First-principles data

Within r²SCAN+rVV10, a neutral In atom on Si's site in 2×1-reconstructed, hydrogen-passivated silicon (001) surface under −3.0% epitaxial strain (cell area 2.22 nm²) (remark: its k-points omit Γ, so the gap may be too wide) is found to have a highest occupied level of the slab (with In in the sixth atomic layer, relative to vacuum) of -4.70 eV, a lowest unoccupied level of the slab (with In in the sixth atomic layer, relative to vacuum) of -4.59 eV, a highest occupied level of the slab (with In in the ninth atomic layer, relative to vacuum) of -4.70 eV and a lowest unoccupied level of the slab (with In in the ninth atomic layer, relative to vacuum) of -4.58 eV.
Within PBEsol, the band of the Si-O stretch of O bonded to Ru and Si (mixed with the bend of OH bonded to Ru and Si; one mode per cell) at the reacting site after the step O-Ru(EtCp)* + N2H4 → O-Ru(NHNH2)* + EtCpH (earlier: Ru(EtCp)(dmpd) binds at O-H and loses dmpd as Hdmpd; dmpd = 2,4-dimethylpentadienyl) on alpha-cristobalite SiO2 (101) surface carrying 4.9 × 10¹⁴ single silanols/cm² (1.6 nm² surface cell) (remark: the product may have lower forms) is found to have an average length of the stretching bonds of 1.600 angstrom.
Within rev-vdW-DF2, Ru(dmpd)2 adsorbed on Ru(0001) precovered with 3.8 NH per nm² (1.59 nm² cell, dmpd: 2,4-dimethylpentadienyl) is found to have a max. C-H bond length (adsorbate) of 1.16 angstrom.
Within G0W0@ωB97X-D3(BJ)//ωB97X-D3(BJ), gaseous ZnEt2(NCMe) (name: (acetonitrile)diethylzinc) is found to have an EB of occupied level 1 (numbered from the HOMO, degenerate levels grouped) of 8.0 eV.
A vacancy adjacent to a substitutional vanadium dopant in fcc Ni (at the lowest point of the migration energy curve) was studied in PBEsol (remark: the same calculation in RPBE missed its lab check), where its relaxation volume equals -2.7 Å3.
the H interstitial near the amorphous Al2O3/monolayer MoS2 interface (d = 2.4 Å from interface 1 into a-Al2O3, bonding: 1 O (q = +1), 1 H (q = -1)) was studied in HSE06+D3(BJ) (remark: one site in one model; a metastable level; the defect moves or rebonds away from this site; this method missed its lab check; includes rebonding), where its offset ΔQ of the potential energy minima in the configuration coordinate diagram, 0/-1 equals 4.1 amu^½ Å.
A Mg vacancy adjacent to a Ga substitutional on Mg in B1 MgO (charge +2, spin 3/2, about C2v symmetry, nucleus: O with 6 Mg at 2.08 to 2.14 Å, 2.95 Å from the atom with the most spin, mean of 4 alike) was studied in HSE06, where its smallest-magnitude principal value of the ¹⁷O hyperfine tensor equals 0.96 MHz, its ¹⁷O principal hyperfine coupling constant (middle by magnitude) equals 1.00 MHz, its ¹⁷O principal hyperfine coupling constant (largest in magnitude) equals -3.21 MHz and its core contribution to the ¹⁷O Fermi contact term equals 1.10 MHz.
Within RPBE//r²SCAN+rVV10, the reaction SiHMe3 → SiMe3* + H* (dissociative adsorption) on adsorbate-free Ta(110) (1.23 nm² supercell) (remark: not checked against measurements) is found to have a reaction energy relative to the separated reactants of -0.90 eV and a best-site reaction energy, separated reactants to product (best of the sites found) of -0.98 eV.
the reaction Pt(acac)2(g) + 6/5 (CH3)2NNH2(g) → Pt(s) + 6/5 CH3NCH2(g) + 12/5 C2H2(g) + 6/5 HCN(g) + 4 CO(g) + 29/5 H2(g) (acac: acetylacetonate) was studied in CCSD(T) with measured sublimation enthalpies, where its reaction enthalpy at 298 K equals 8.84 eV.
Within HSE06, an O vacancy in InGaZnO4 in P2/m (Ga and Zn ordered in rows, charge +1, spin 1/2, on the O site with 3 In and 1 Zn at a mean 2.12 Å, about Cs symmetry, nucleus: Ga with 5 O at 1.86 to 2.13 Å, 3.59 Å from the atom with the most spin, mean of 2 alike) (remark: this charge is never the stable one) is found to have a CQ(⁶⁹Ga) of 15.0 MHz, an asymmetry of the EFG tensor of 0.07, a net spin within the atom's Voronoi cell of 0.005 electrons, an integrated s spin density inside the atomic PAW sphere of 0.003 electrons, a PAW-sphere p spin population of the atom of 0.001 electrons and a Nd↑ − Nd↓ in the atom's PAW sphere of 0.001 electrons.
Within ωB97X-D3(BJ), the transition state of the gas-phase protolysis In(CH3)3 + PH3 → In(CH3)2(PH2) + CH4 (singlet path) is found to have a forming H–C bond length of 1.54 angstrom and a BO_Mayer(H–C) of the forming bond of 0.33.
Within HSE06, Si on Ge's site next to interstitial H in diamond-cubic Ge in Fd-3m (at the measured lattice, charge 0, spin 1/2, about C3v symmetry, nucleus: Ge with 4 Ge at 2.44 to 2.45 Å, 8.41 Å from the atom with the most spin, mean of 3 alike) (remark: this charge is never the stable one; probably depends on the cell's size; the isotropic part lacks core polarization) is found to have an isotropic ⁷³Ge hyperfine constant of -15.6 MHz and a ⁷³Ge dipolar hyperfine constant T (A∥ = a_iso + 2T) of -0.39 MHz.